Compound  Symmetry  System  Method  Remark  Result
the gas-phase protolysis SnCl2 + HBr → SnBrCl + HCl  -  -  ωB97M-V//ωB97X-D3(BJ)  this method missed its lab check on activation energies; the saddle lies below the separated products  activation enthalpy at 298 K (from separated reactants, singlet path) -11.7 kJ/mol
4H-SiC  P63mc  Sc on Si's site next to interstitial O, 4H polytype, charge 0, spin 1/2, on the quasi-cubic site of Si, about Cs symmetry, nucleus: Si with 4 C at 1.83 to 1.88 Å, 1.83 Å from the atom with the most spin, mean of 2 alike  DD-PBE0 on HSE06 geometries  the isotropic part lacks core polarization  isotropic ²⁹Si hyperfine coupling a 25.0 MHz; axial ²⁹Si hyperfine coupling b (A∥ = a + 2b) -0.65 MHz
SiH3SiH2SiH2 adsorbed on a MnP-type RhSi(011) slab (axes b < a < c), Si-terminated and precovered with 8.8 Cl per nm²  -  1.58 nm² of surface per periodic cell  rev-vdW-DF2  -  net Bader charge on the adsorbate 0.83 e; work function change on adsorption -0.41 eV; highest harmonic wavenumber of the adsorbate 2207 cm-1
diamond (carbon)  -  complex formed by B at a substitutional site and Mg at a substitutional site, charge 0, Cs but nearly C3v symmetry, local vibrational mode: the 2nd highest of 2  r2SCAN  -  isotope shift of the harmonic wavenumber (¹⁰B in place of ¹¹B at the defect's B) 21.7 cm-1
Ti replacing Cu at the coincidence interface between the Al-terminated (001) face of θ-phase CuAl2 and a graphene bilayer  -  substituting for Cu 2.5 Å from the interface plane, one solute atom per 1.08 nm², matched at 3:20 surface cells, rotated by 15°, graphene strained by 3.5% and -0.4%  r2SCAN+rVV10  not checked against measurements; an idealized interface, with no sites tried inside the graphene; may depend strongly on the coverage  segregation energy from a substitutional site in bulk CuAl2 (negative if bound) -0.32 eV
clean Cu(100) single-crystal surface  -  ordered monolayer of the alcohol C4H10O (R-OH → RO* + ½ H2, R = butyl), surface density 5.26 molecules per nm², 2 in each cell  rev-vdW-DF2  this kind of calculation missed its lab check; such changes were mostly too negative  change in work function on coating -1.30 eV
clean Ir(111) single-crystal surface  -  ordered monolayer of C6H6O (R-OH → RO* + ½ H2, R = phenyl)  optB88-vdW on rev-vdW-DF2 geometries  this kind of calculation missed its lab check; at one density or more, a ring has leant over, and binds through its carbons  packing density with the lowest energy per molecule (out of 3.93, 4.49 and 5.24) 3.93 molecules/nm²
A-lanthanum oxide  -  C replacing O, spin-polarized, total moment 0 μB at charge state +4 and 1 μB at charge state +3, not the lowest-energy structure but a metastable one at charge state +4  HISS  one charge is never the lowest (negative U); from an extrapolated curve; such barriers missed their lab check, and real ones can be far lower  classical capture barrier from the configuration-coordinate curves (electron capture at charge +4) 0.41 eV